First-principles data

Calculations on BaPtSn3 (space group I4mm) with r²SCAN yield a DOS within ~0.4 eV of EF of 0.327 states/eV per atom. Calculations on a substitutional In impurity at the Hf site (InHf) in BaPbHf2O6 (space group Amm2) (substitution level 1/6) with rVV10 (remark: doubtful: it includes the strain energy of another functional's geometry) yield a substitution energy of 8.13 eV. Calculations on KPH (space group P1) with r²SCAN (remark: doubtful) yield a direction-averaged hole mass mh (harmonic mean) of 1.855 m₀. With r²SCAN+D3(BJ)-ATM, we obtain for a neutral Ir vacancy (site 3 of 3) in WIr2Rh (space group Amm2) (32-atom cell) a DOS within ~0.4 eV of EF of 0.588 states/eV per atom. With HSE06, we obtain for a substitutional Pd impurity at the Cu site (PdCu) in Sc4IrCu2Al (space group R-3m) (substitution level 1/8) a DOS within ~0.4 eV of EF of 0.469 states/eV per atom. Calculations on a substitutional Cd impurity at the Al site (CdAl) (site 3 of 3) in Sc2InAl3N6 (space group Pmm2) (substitution level 1/12) with r²SCAN+rVV10 yield a total magnetization of the cell of 1 μ_B and a highest spin moment of any atom of 0.179 μ_B. Calculations on the Y4AgAl3 (110) surface (space group P4/mmm) (thickness t = 12.6 Å) with r²SCAN yield an E_vac − EF of 3.49 eV. With r²SCAN, we obtain for a substitutional Se impurity at the I site (SeI) in Cu2HgBr3I (space group P1) (substitution level 1/5) a total magnetization of the cell of 0.923 μ_B and a highest spin moment of any atom of 0.184 μ_B. Calculations on a two-dimensional (2D) nanosheet of ZrTi2Sn2Se10 (space group C2/m) (2L) with r²SCAN+D3(BJ) yield an E_vac − E_VBM of 5.88 eV. Calculations on a two-dimensional (2D) nanosheet of Cr3CoTe8 (space group C2/m) (2L) with HSE12s yield a DOS within ~0.2 eV of EF of 0.341 states/eV per atom, a spin polarization near EF of 19.06 % and a highest spin moment of any atom of 3.361 μ_B. Calculations on a neutral I vacancy in Cs2TcBr4I2 (space group I4/mmm) (36-atom cell, from the pure elements) with vdW-DF3-opt1 (remark: doubtful: it includes the strain energy of another functional's geometry) yield a formation energy of 1.33 eV. With r²SCAN, we obtain for the Al2B2P3Sb (11-20) surface (space group R3m) (thickness t = 3.7 Å) an avg. NN distance rNN of 2.083 Å, a height difference between the highest and lowest nuclei in the film of 2.369 Å and a separation of the closest pair of atoms of 1.863 Å. Calculations on the Co5Cu (11-20) surface (space group P-6m2) (thickness t = 3.7 Å) with HSE06 (remark: doubtful: the run may have ended in a false, metastable or unconverged electronic or spin state) yield a magnetic moment of 1.68 Bohr magnetons per atom. Calculations on LiNbRhIn (space group F-43m) with r²SCAN yield a longitudinal sound speed in the polycrystalline material of 5.377 km/s, a transverse sound velocity vt of the polycrystalline aggregate of 2.887 km/s and a ΘD (elastic) of 383.2 K. Calculations on Be6NiO8 (space group Fm-3m) with PBEsol+U yield a compression modulus of 221 GPa. Calculations on rock salt PuS with PBEsol+SOC yield a DOS within ~0.4 eV of EF of 2.324 states/eV per atom, a highest spin moment of any atom of 4.662 μ_B and a maximum absolute m_orb over all atomic sites of 2.010 μ_B. With PBEsol, we obtain for a substitutional Se impurity at the Sb site (SeSb) (site 1 of 3) in In5GaP3Sb3 (space group P3m1) (substitution level 1/9) (remark: doubtful) a substitution energy of -0.71 eV. Calculations on YGa2ScN4 (space group Pmm2) with HSE06 yield an average volume per atom of 13.7 Å^3/atom. Calculations on Ti2GeO6 (space group C2/c) with r²SCAN yield an average electron effective mass of 1.78 m₀. With HSE06, we obtain for the (010) surface of Sc2In2GaN5 (space group Immm) (4.6 Å film) a calculated band gap Eg of 1.83 eV. Calculations on a (110)-oriented film of SnSe (thickness ~8 Å, S replacing the outermost Se atoms) with HSE03 yield an E_vac − E_CBM of 3.70 eV. With r²SCAN+SOC, we obtain for the BaMg2Au (001) surface (space group Cmcm) (thickness t = 4.2 Å) (remark: doubtful: it includes the strain energy of another functional's geometry) a surface formation energy of 0.70 J/m^2. With r²SCAN, we obtain for a neutral vacant Pd site (VPd) in HfPd2In (space group P4/mmm) (32-site supercell, all Δμ = 0 relative to the elemental phases) a formation energy of 1.75 eV. Calculations on a substitutional C impurity at the P site (CP) in Ti4N2PSb (space group P-6m2) (substitution level 1/4) with HISS yield a DOS within ~0.4 eV of EF of 0.424 states/eV per atom.